Calculated properties

Crystal	Space group	Method	Result	observed
magnesium gallium aluminum telluride MgGaAlTe4	I-4, No. 82	DFT-r2SCAN	formation energy from the elements -0.7 eV atom⁻¹	-
monoclinic PdSe2	-	HSEsol	calculated direct band gap 0.75 eV; calculated density 7.26 g cm⁻³; formation energy with respect to competing phases 8 meV per atom	PdSe2 (distorted pyrite-type orthorhombic, Pbca): density = 6.77 g/cm³